Computed values

MgCdSSe in Pmc21, As substituting for Se, 1 in 8 by PBEsol → net spin magnetic moment per cell 1 μB, largest atomic spin magnetic moment 0.382 μB
ordered In0.375Al0.625N in Cm, monoclinic, neutral In vacancy (site 3 of 3), 48 atoms per supercell by r2SCAN → net spin magnetic moment per cell 3 μB, largest atomic spin magnetic moment 0.601 μB
LaTiNO2 in P1, As substituting for O (site 6 of 8), 6.25% As by r2SCAN → net spin magnetic moment per cell 1 μB, largest atomic spin magnetic moment 0.272 μB
Sr4MnSnO8 in P4/mmm, Se substituting for O (next to 1 Sn), 1 in 16 by HISS (remark: not the ground state) → net spin magnetic moment per cell 6 μB, largest atomic spin magnetic moment 2.786 μB
GeSi7 in P-4m2, neutral Ge vacancy, 64-atom cell by optB88-vdW (remark: doubtful) → net spin magnetic moment per cell 0.004 μB
Ruddlesden-Popper Sr3Fe2O6, Cd atom occupying a Fe lattice site, sublattice concentration 1/8 by HSE06 (remark: not the ground state) → net spin magnetic moment per cell 34 μB, largest atomic spin magnetic moment 3.985 μB
W3Se2Te4 in P-6m2, hexagonal, neutral W vacancy (next to 6 Se), 36 atoms per supercell by RS-DDH (remark: doubtful: the moment doesn't fit the electron count, so bands are partly filled on this k-mesh) → net spin magnetic moment per cell 1.5 μB, largest atomic spin magnetic moment 0.166 μB
potassium lithium gallium arsenide (K2LiGaAs2) in Cmce, orthorhombic, Zn atom occupying a Ga lattice site, sublattice concentration 1/4 by PBEsol (remark: doubtful) → net spin magnetic moment per cell 0.302 μB, largest atomic spin magnetic moment 0.025 μB